{"compound": "uncovered (111) face of rhodium", "system": "Ru atom (bonded to H and 6 C, and to 3 Rh of the surface) of intact adsorbed Ru(EtCp)2, θ = 1.01 nm⁻²", "method": "r²SCAN ΔSCF on r²SCAN+rVV10 geometries", "remark": "its lab check passed, but had no case like this; partly dissociated, with a bond stretched by over 18%; its calibration, in a metal, may not carry over; less sure for a transition metal in a compound", "Ru 3d5/2 core-level binding energy relative to EF (calibrated against one experimental peak) [eV]": 279.67}
{"compound": "uncovered (0001) face of ruthenium", "system": "surface Ru atom (bonded to H and 9 Ru, and to Ru of the adsorbate; level with the adsorbate-free surface's top heavy atom) beside reacted Ru(EtCp)2 (rearranged), θ = 0.99 nm⁻²", "method": "r²SCAN ΔSCF on r²SCAN+rVV10 geometries", "remark": "its lab check passed, but had no case like this; other products may be lower", "Ru 3d5/2 core-level binding energy relative to EF (calibrated against one experimental peak) [eV]": 279.71, "Ru 3d5/2 CLS relative to the substrate component [eV]": -0.28, "initial-state contribution to the substrate-referenced ruthenium 3d5/2 binding-energy shift [eV]": -0.24, "ΔBE_final(Ru 3d5/2) vs. substrate peak [eV]": -0.04}
{"compound": "germanium (100) surface in the 2×1 reconstruction with one chlorine atom bonded to each dimer atom", "system": "Ru atom (in O4Ru; bonded to 4 O) of reacted RuO4 (inserted into a surface bond), θ = 0.78 nm⁻²", "method": "HSE06 ΔSCF on r²SCAN+rVV10 geometries", "remark": "its lab check passed, but had no case like this; its calibration, in a metal, may not carry over; other products may be lower; less sure, as electrons probably drifted into a level that the hole pulls down; less sure for a transition metal in a compound", "EB(Ru 3d5/2) (adsorbate-free surface E_vac = 0, calibrated to one experimental line) [eV]": 288.76}
{"compound": "bare Al(111)", "system": "Ru atom (in C5H5Ru; bonded to 5 C, and to 4 Al of the surface) of the adsorbed product of the step RuCp2 → Ru(C5H5)* + C5H5*, coverage 0.91 per nm²", "method": "r²SCAN ΔSCF on r²SCAN+rVV10 geometries", "remark": "its lab check passed, but had no case like this; its calibration, in a metal, may not carry over; the product may have lower forms; less sure for a transition metal in a compound", "Ru 3d5/2 core-level binding energy relative to EF (calibrated against one experimental peak) [eV]": 279.39}
{"compound": "Si0.5Ge0.5(100)-(2×1), with one Cl on each dimer atom", "system": "Ru atom (in O3Ru; bonded to 3 O, and to Ge of the surface) of reacted RuO4 (split into O2Ru (on Ge and Si), O (on Ge and Si) and O (on Si)), coverage 0.82 per nm²", "method": "PBEsol ΔSCF on r²SCAN+rVV10 geometries", "remark": "its lab check passed, but had no case like this; one random arrangement of the alloy; its calibration, in a metal, may not carry over; other products may be lower; less sure, as electrons probably drifted into a level that the hole pulls down; less sure for a transition metal in a compound", "EB(Ru 3d5/2) (adsorbate-free surface E_vac = 0, calibrated to one experimental line) [eV]": 286.93}